Calculated properties

| Crystal | Space group | Functional | K0 [GPa] |
|---|---|---|---|
| Pd2Ti | Immm, #71 | DFT-r2SCAN | 178 |